{"formula": "AuAl₂ intermetallic", "sg": "Fm3̄m", "case": "S bound to the Au vacancy", "xc": "r²SCAN", "remark": "not checked against measurements; the lowest interstitial has a host atom off its site, which may take a high barrier to reach; in the undisturbed crystal it would dissolve less, bind to vacancies more strongly and perhaps move faster", "log10 of the vacancy concentration per host atom required to trap 50% of the S at 100 °C": -46.7, "log10 of the vacancy concentration per host atom required to trap 50% of the S at 400 °C": -26.2, "log10 of the vacancy concentration per host atom required to trap 50% of the S at 800 °C": -16.7}